Simulation summary

* tetragonal FePd8(110) surface (I4/mmm), 11.6 Å thin film: DFT-PBEsol surface energy γ 1.9 J m-2
* Mn3ReO6 (P21/c), (010) surface, 10.5 Å film: DFT-r2SCAN (remark: not the ground state; doubtful) surface energy γ 0.7 J m-2
* Nb2MoZn (P4/mmm), (110) surface, 9.2 Å film: DFT-HSE06 (remark: doubtful: it includes the strain energy of another functional's geometry) surface energy γ 2.4 J m-2
* monoclinic MgIrP(010) surface (P21/c), 5.2 Å thin film: DFT-r2SCAN surface energy γ 1.4 J m-2
* rhombohedral TaVCrC2(11-20) surface (R3m), 5.9 Å thin film: DFT-HSE06 (remark: doubtful: it includes the strain energy of another functional's geometry) surface energy γ 2.7 J m-2
* tetragonal Nb2MoGa2(100) surface (P4/mbm), 6.7 Å thin film: optB88-vdW (remark: doubtful: it includes the strain energy of another functional's geometry) surface energy γ 2.3 J m-2
* trigonal Ni2Zn2Ge(10-10) surface (P-3m1), 3.4 Å thin film: DFT-PBEsol surface energy γ 1.9 J m-2
* hexagonal Zr4SnC2Se(11-20) surface (P-6m2), 6.8 Å thin film: PET-MAD-S 1.6 (machine-learned potential) surface energy γ 2.1 J m-2